FeB4 in Immm | r²SCAN | product of resistivity and electron mean free path along the least favourable axis 27.8 ×10⁻¹⁶ Ω m²
ScNi8 in I4/mmm | r²SCAN | product of resistivity and electron mean free path along the least favourable axis 10.7 ×10⁻¹⁶ Ω m² | transport spin polarization 35 %
TiSiTe in P4/nmm | r2SCAN+rVV10 | product of resistivity and electron mean free path along the least favourable axis 125 ×10⁻¹⁶ Ω m²
Sc2TaFe in P4mm | r²SCAN | product of resistivity and electron mean free path along the least favourable axis 24.9 ×10⁻¹⁶ Ω m² | transport spin polarization 0.0 %
Li3PrBi2 in P-3m1 | r²SCAN | product of resistivity and electron mean free path along the least favourable axis 774 ×10⁻¹⁶ Ω m²
Nb2AuN in Cmcm | r²SCAN | product of resistivity and electron mean free path along the least favourable axis 47.7 ×10⁻¹⁶ Ω m²
VNi15Si4 in P4/mmm | r²SCAN | product of resistivity and electron mean free path along the least favourable axis 84.5 ×10⁻¹⁶ Ω m²
Fe2Co4GaSi in R-3m | r²SCAN | product of resistivity and electron mean free path along the least favourable axis 17.7 ×10⁻¹⁶ Ω m² | transport spin polarization 100 %
Hf3ZrC2Sb2 in P3m1 | r²SCAN | product of resistivity and electron mean free path along the least favourable axis 21.4 ×10⁻¹⁶ Ω m²
La4CoAg3 in P4/mmm | r²SCAN | product of resistivity and electron mean free path along the least favourable axis 25.7 ×10⁻¹⁶ Ω m²
Ca4PdSn8 in Pmm2 | r²SCAN | product of resistivity and electron mean free path along the least favourable axis 35.1 ×10⁻¹⁶ Ω m²
CrSn2 in Fddd | r²SCAN | product of resistivity and electron mean free path along the least favourable axis 28.8 ×10⁻¹⁶ Ω m²
Ba2GaAmSe5 in P-1 | r2SCAN+rVV10 | product of resistivity and electron mean free path along the least favourable axis 526 ×10⁻¹⁶ Ω m² | transport spin polarization 100 %
Ba2MnIr3O12 in R-3m | r²SCAN | product of resistivity and electron mean free path along the least favourable axis 103 ×10⁻¹⁶ Ω m² | transport spin polarization -69 %
CaSc4Zn5 in P4/mmm | r²SCAN | product of resistivity and electron mean free path along the least favourable axis 24.6 ×10⁻¹⁶ Ω m²
CuMnCrSe4 in Imma | r²SCAN | product of resistivity and electron mean free path along the least favourable axis 51.6 ×10⁻¹⁶ Ω m² | transport spin polarization 84 %